[PET-MAD-S 1.6 (machine-learned potential)] Ru5Hf4Y (P4/mmm), (101) face, 12.7 Å slab: γ_surf = 2.82 J m-2
[HSE06] BaScCuTe3 (P21/m), (010) surface, 8.5 Å film: γ_surf = 0.42 J m-2
[HSE06] ScIrGa (Pnma), (001) surface, 15.0 Å film (remark: doubtful: it includes the strain energy of another functional's geometry): γ_surf = 1.95 J m-2
[HSE06] Ta2Mg2O7 (P-1), (010) face, 10.3 Å slab: γ_surf = 0.91 J m-2
[mBEEF] Zn2CdSe3 (Cc), (010) face, 12.3 Å slab (remark: doubtful: it includes the strain energy of another functional's geometry): γ_surf = 0.32 J m-2
[r²SCAN] Ba2CuZn (Amm2), (010) surface, 14.0 Å film: γ_surf = 0.50 J m-2
[PBEsol] ZnSnO2 (P-1), (001) face, 22.2 Å slab: γ_surf = 0.32 J m-2
[HISS] Cd2SrGe2 (I4/mmm), (100) face, 6.7 Å slab (remark: doubtful: it includes the strain energy of another functional's geometry): γ_surf = 0.78 J m-2
[LDA] lithium tungstate-IV (C2/c), (001) face, 12.5 Å slab (remark: doubtful: it includes the strain energy of another functional's geometry): γ_surf = 0.80 J m-2
[r²SCAN] In2AuNi2 (P4/mbm), (100) face, 6.9 Å slab: γ_surf = 1.44 J m-2
[HISS+SOC] PbSe2 (I4/mcm), (100) surface, 9.6 Å film (remark: doubtful: it includes the strain energy of another functional's geometry): γ_surf = 0.35 J m-2
[TM] CdInSbS (R3m), (11-20) surface, 11.0 Å film (remark: doubtful: it includes the strain energy of another functional's geometry): γ_surf = 0.33 J m-2
[HSE06] AgPt8 (P-31m), (10-10) face, 8.3 Å slab (remark: doubtful: it includes the strain energy of another functional's geometry): γ_surf = 2.10 J m-2
[r²SCAN] β-NaFeO2-type magnesium tin nitride, (100) face, 8.9 Å slab: γ_surf = 1.77 J m-2
[r2SCAN+SOC] LaAg2Zn (R-3m), (10-10) surface, 7.9 Å film (remark: doubtful: it includes the strain energy of another functional's geometry): γ_surf = 0.86 J m-2
[HISS] Ga2InAs3 (C2221), (110) face, 11.0 Å slab (remark: doubtful: it includes the strain energy of another functional's geometry): γ_surf = 1.03 J m-2